First-principles data

cubic BaLaAl2O6 (Fm-3m, #225), Sc-on-La substitution, 1 of 4 replaced by SevenNet-l3i5 (machine-learned potential) -> ΔE_sub 1.84 eV
zircon-type LuVO4 (I41/amd), Ta substituting for Lu, 1 in 6 by DFT (r2SCAN) -> ΔE_sub 4.37 eV
Zr3Zn3N (Fd-3m), Ga substituting for Zn (12-fold site), 1 in 12 by vdW-DF-cx (remark: doubtful: it includes the strain energy of another functional's geometry) -> ΔE_sub -0.42 eV
scheelite-type KRuO4, Rb-on-K substitution, 1 of 4 replaced by hybrid DFT (HSE06) (remark: doubtful: it includes the strain energy of another functional's geometry) -> ΔE_sub 0.02 eV
hexagonal TiIrGe (P-62c, #190), Pb-on-Ge substitution, 1 of 12 replaced by hybrid DFT (HSE06) -> ΔE_sub 1.60 eV
Y4Au3Zn (P4/mmm), Mg substituting for Zn, 1 in 4 by DFT (r2SCAN) -> ΔE_sub 0.70 eV
orthorhombic K3Ag2F7 (Ccce, #68), Zn-on-Ag substitution, 1 of 4 replaced by SevenNet-0 (machine-learned potential) -> ΔE_sub -3.51 eV
Mg3RuPd2Sn3 (P-62m), Ga substituting for Sn, 1 in 9 by DFT (r2SCAN) -> ΔE_sub -0.11 eV
orthorhombic RbSn2Cl5 (Fmmm, #69), Sb-on-Sn substitution, 1 of 8 replaced by PET-OMat-S+D3(BJ) (machine-learned potential) -> ΔE_sub 1.92 eV
trigonal Mg3La3AuIn2 (P31m, #157), Hg-on-In substitution, 1 of 12 replaced by PET-OMat-S (machine-learned potential) -> ΔE_sub 0.05 eV
BaBiO3 (P-1), Te substituting for Bi (site 2 of 2), 1 in 6 by DFT-PBEsol -> ΔE_sub -1.06 eV
monoclinic Ga2AlB2As5 (Cm, #8), Te-on-B substitution (site 1 of 2), 1 of 12 replaced by DFT (r2SCAN) (remark: doubtful) -> ΔE_sub 2.38 eV
orthorhombic LaAl (Cmcm, #63), Ga-on-Al substitution (10-fold site), 1 of 16 replaced by vdW-DF3-opt1 (remark: doubtful: it includes the strain energy of another functional's geometry) -> ΔE_sub -0.41 eV
monoclinic In3Ga2P4As (Cm, #8), Sn-on-Ga substitution (site 2 of 2), 1 of 6 replaced by hybrid DFT (HSE06) (remark: doubtful: it includes the strain energy of another functional's geometry) -> ΔE_sub 1.89 eV
fcc Pd, vanadium on a lattice site, 1 of 27 replaced by DFT-PBEsol -> ΔE_sub -1.79 eV
Cr3Si-type Mo3Al, Re-on-Mo substitution, 1 of 24 replaced by SevenNet-l3i5 (machine-learned potential) -> ΔE_sub 0.10 eV